DFT results

Calculations on AgTeSe2 (#139) with MACE-MPA-0 (machine-learned potential) (remark: doubtful: the cell and its end members may not have kept one structure) yield a ΔH_mix relative to AgTe3 (Im-3m) and AgSe3 (Im-3m) of -15.48 meV/atom.